Simulation summary

According to dielectric-dependent PBE0, amorphous Hf0.6B0.4O1.8 on GaN (remark: a learned potential made the glass) has a calculated insulator gap of 7.011 eV.